First-principles data

[GGA-PBEsol] Ga₃Al₂NP₄ in Cm, (010)-oriented surface, 7.5 Å film: E_vac − E_VBM = 5.6 eV
[HSE] MgYPd₅P₂ in P4/mmm, neutral V_Mg, 36-atom cell, from the pure elements (remark: doubtful: it includes the strain energy of another functional's geometry): formation energy = 3.2 eV